DFT results

Crystal & Symmetry & Functional & Remark & ΔH_mix relative to Ba3PbO5 (P-43m) and Sr3PbO5 (P-43m) [meV/atom] \\
\hline
BaSr2PbO5 & P-42m & B3LYP & doubtful: it includes the strain energy of another functional's geometry & 6.629 \\